{"compound": "MgVO3", "space_group": "Cmcm, #63", "system": "molybdenum-on-vanadium substitution (Mo_V), 1-in-6 replacement", "method": "DD-PBE0", "computed E_LUMO − E_HOMO [eV]": 3.121, "total magnetic moment per cell [Bohr magnetons]": 5, "maximum spin magnetic moment on a single atom [Bohr magnetons]": 0.802}
{"compound": "HfPt4Se10", "space_group": "P-3m1, #164", "system": "neutral platinum vacancy (VPt) (site 1 of 2), 45-atom simulation cell", "method": "r²SCAN+D3(BJ)", "density of states within about 0.4 eV of the Fermi energy [states/eV per atom]": 0.187}
{"compound": "Fr2Sb3", "space_group": "Fmmm, #69", "method": "MN12-SX", "computed energy band gap [eV]": 0.52}
{"compound": "Co7Ge3Si", "space_group": "P3m1", "method": "PET-OMat-S (machine-learned potential)", "elastic modulus C44 [GPa]": 54.22, "Poisson's ratio (Voigt–Reuss–Hill average)": 0.344}
{"compound": "CaRuCoSi2 (100)", "space_group": "I-4m2, #119", "system": "12.0 Å thick", "method": "MS-B86bl", "density of states within about 0.2 eV of the Fermi energy [states/eV per atom]": 0.559}
{"compound": "UGeTe", "space_group": "I4/mmm, #139", "method": "HSE06", "net magnetic moment μ [μB per atom]": 0.68}
{"compound": "Pt3Al2 (0001)", "space_group": "P63/mmc, #194", "system": "13.0 Å thick", "method": "SOGGA", "computed energy band gap [eV]": 0.00}
{"compound": "Hf5RhSb2", "space_group": "I4/mcm, #140", "method": "HSE06", "remark": "doubtful: it includes the strain energy of another functional's geometry", "E_f [eV/atom]": -0.66}
{"compound": "Ga5AlNP5", "space_group": "Pm, #6", "system": "neutral antisite phosphorus on the gallium sublattice (PGa) (site 4 of 5), 24-atom simulation cell", "method": "r²SCAN+D3(BJ)", "remark": "doubtful: the k-points may have missed a band edge, or a crossing of bands", "computed E_LUMO − E_HOMO [eV]": 0.076}
{"compound": "Pb2CdSnTe4", "space_group": "P4mm", "system": "P substituting for Te (next to 1 Cd, 1 Pb and 4 Sn), 1 in 16", "method": "PBEsol", "substitutional energy [eV]": 1.20}
{"compound": "TiAgAl2", "space_group": "P4/mmm", "system": "neutral Ti-on-Ag antisite, 32-atom cell, from the pure elements", "method": "SCAN", "remark": "doubtful: it includes the strain energy of another functional's geometry", "energy of formation [eV]": 0.07}
{"compound": "InAl4P2As3 (010)", "space_group": "Cm, #8", "system": "6.0 Å thick", "method": "HISS", "EA [eV]": 4.81}